Within r²SCAN+U, cobalt aluminum oxide (CoAl3O6) (R3) is found to have a calculated density of 4.60 g cm⁻³ and an E_hull (compound itself excluded from the hull) of 23 meV/atom. Within DFT-r2SCAN, hafnium molybdenum nitride (HfMoN) (P4/nmm) is found to have a calculated density of 12.16 g cm⁻³, an E_hull (compound itself excluded from the hull) of 35 meV/atom, a cohesive energy of the solid of 6.91 eV/atom and a density of states at the Fermi level of 0.35 per eV per atom.